Calculations on the recoil ejection of Al from the surface of (110)-oriented aluminum with 2.2 × 10¹⁴ oxygen atoms/cm² added to its bare surface (surface-normal outward recoil, E$_r$ = 8.335 eV, Al with 6 Al-Al / 2 Al-O bonds to the surface, 1.29 Å below the topmost atom, lateral cell 0.90 nm², 0 K, one trajectory) with r2SCAN molecular dynamics yield a force on aluminum directed back towards the surface at 7.16 fs of 6.13 eV/Å, a force on aluminum directed back towards the surface at 15.94 fs of 2.90 eV/Å, a force on aluminum directed back towards the surface at 24.91 fs of 0.58 eV/Å, a force on aluminum directed back towards the surface at 36.33 fs of 0.50 eV/Å, a force on aluminum directed back towards the surface at 48.25 fs of 0.31 eV/Å and a force on aluminum directed back towards the surface at 58.51 fs of 0.51 eV/Å.